DFT-r2SCAN run on B2 CoGa, Pd_Co defect, 1 in 16 (remark: doubtful: the cells may be in different spin or electronic states, so their differences needn't come from the stated change) finished: change in volume per atom = 2.856 %
r²SCAN+rVV10 run on 1T-PtS2 (P-3m1), Ca substituting for Pt, 1 in 9 (remark: doubtful: the k-mesh, or the interpolation on it, may be too coarse) finished: change in volume per atom = 3.012 %
DFT-r2SCAN run on Pt2B (P6_3/mmc), Li_Pt defect, 25% Li (remark: doubtful) finished: change in volume per atom = 1.612 %
DFT-r2SCAN run on MnBi2GeS6 (R3), Sb substituting for Bi (site 1 of 2), 1 in 6 (remark: not the ground state; doubtful: the cells may be in different spin or electronic states, so their differences needn't come from the stated change) finished: change in volume per atom = -1.125 %
DFT-r2SCAN run on YSi2 (P6/mmm), Pt substituting for Si, 1 in 16 (remark: doubtful: the k-mesh, or the interpolation on it, may be too coarse) finished: change in volume per atom = -0.307 %
r²SCAN+rVV10 run on MnSb2S4 (P-1), N substituting for S (site 2 of 4), 1 in 16 (remark: not the ground state; doubtful: the cells may differ in a second way, such as a distortion that only some of them made, so their differences needn't come from the stated change) finished: change in volume per atom = -3.360 %
DFT-PBEsol run on beta-barium fluorozirconate, Br_F defect (3-fold site), 1 in 24 finished: change in volume per atom = 5.118 %
DFT-r2SCAN run on 24R-carborundum, F_C defect (site 1 of 8), 12.5% F finished: change in volume per atom = 10.45 %
DFT-r2SCAN run on SrPdBi2O6 (R3), Ag_Pd defect, 1 in 4 (remark: doubtful: the cells may differ in a second way, such as a distortion that only some of them made, so their differences needn't come from the stated change) finished: change in volume per atom = 2.586 %
DFT-r2SCAN run on H4FeNBr3 (P6_3), S_N defect, 1 in 4 (remark: doubtful: two programs disagree under PBEsol) finished: change in volume per atom = 0.596 %
DFT-HSE06 run on CaIrO3-type NaCoF3, Cl_F defect (site 1 of 2), 1 in 18 (remark: doubtful: the run may have ended in a false, metastable or unconverged electronic or spin state) finished: change in volume per atom = 5.108 %
r²SCAN+rVV10 run on W2CrSe4Te2 (P3m1), As_Se defect (site 1 of 4), 1 in 16 (remark: doubtful) finished: change in volume per atom = 2.076 %
DFT-PBEsol run on Pd9NiSn2 (P4/mmm), Cd_Pd defect (site 2 of 4), 11.1% Cd (remark: doubtful) finished: change in volume per atom = 3.298 %
DFT-r2SCAN run on MnPd6Ni (P4/mmm), Li_Pd defect (next to 2 Mn, 2 Ni and 8 Pd), 1 in 24 (remark: doubtful: the cells may be in different spin or electronic states, so their differences needn't come from the stated change) finished: change in volume per atom = -0.307 %
DFT-r2SCAN run on InTe (Fm-3m), Sb substituting for In, 12.5% Sb (remark: doubtful: the k-mesh, or the interpolation on it, may be too coarse) finished: change in volume per atom = 1.563 %
DFT-r2SCAN run on cubic perovskite SrFeO3 (Pm-3m), Ta substituting for Sr, 1 in 7 finished: change in volume per atom = 3.166 %
DFT-r2SCAN run on V2O5 (vanadia) (Fdd2), N_O defect (site 1 of 3), 3.33% N (remark: doubtful: the cells may differ in a second way, such as a distortion that only some of them made, so their differences needn't come from the stated change) finished: change in volume per atom = -4.730 %
DFT-r2SCAN run on Sc5Al3N8 (P4mm), Si substituting for Al (site 2 of 2), 16.7% Si (remark: doubtful) finished: change in volume per atom = 1.684 %
DFT-r2SCAN run on Ca2PdIn (P4/mmm), Hg_In defect, 1 in 8 finished: change in volume per atom = -0.512 %
DFT-r2SCAN run on CuAlSSe (I2_12_12_1), Cl_S defect, 1 in 8 finished: change in volume per atom = 1.992 %
DFT-PBEsol run on Mg4Zn3O7 (R-3m), Au substituting for Zn (site 2 of 2), 16.7% Au (remark: doubtful: the cells may differ in a second way, such as a distortion that only some of them made, so their differences needn't come from the stated change) finished: change in volume per atom = 3.400 %
DFT-r2SCAN run on MoRuCoAl9 (R3), Ni_Co defect, 1 in 4 (remark: doubtful: the cells may differ in a second way, such as a distortion that only some of them made, so their differences needn't come from the stated change) finished: change in volume per atom = 0.340 %
DFT-r2SCAN run on Ba8CuGa2 (C2/m), K_Ba defect (next to 1 Cu and 3 Ga), 12.5% K (remark: doubtful: two programs disagree under PBEsol) finished: change in volume per atom = 0.233 %
DFT-r2SCAN run on ZnN6 (P1), Ge substituting for Zn, 1 in 4 finished: change in volume per atom = 7.298 %
DFT-r2SCAN run on AgCu5Zn4 (P4/mmm), Li_Ag defect, 1 in 4 finished: change in volume per atom = -0.528 %
DFT-r2SCAN run on Sc3InS (R-3m), Ge substituting for In, 1 in 7 finished: change in volume per atom = -0.141 %
DFT-r2SCAN run on Ba2Zn3In4Sn (P-4m2), Sr_Ba defect, 25% Sr (remark: doubtful: the k-mesh, or the interpolation on it, may be too coarse) finished: change in volume per atom = -1.919 %
DFT-PBEsol run on EuFe4Sb12 (Im-3), Mn_Fe defect, 1 in 8 (remark: not the ground state; doubtful: the cells may be in different spin or electronic states, so their differences needn't come from the stated change) finished: change in volume per atom = 0.895 %
r²SCAN+rVV10 run on Mo2CrS2Se4 (P3m1), As substituting for Se (site 2 of 4), 1 in 16 (remark: doubtful) finished: change in volume per atom = 2.243 %
DFT-r2SCAN run on tetragonal scheelite bismuth orthovanadate, Hf_V defect, 1 in 4 (remark: doubtful) finished: change in volume per atom = 1.508 %
DFT-r2SCAN run on Yb3InC (Pm-3m), Ge substituting for C, 1 in 7 finished: change in volume per atom = 4.796 %
DFT-r2SCAN run on ScNiAl (P31m), Ga_Al defect, 1 in 9 finished: change in volume per atom = -0.245 %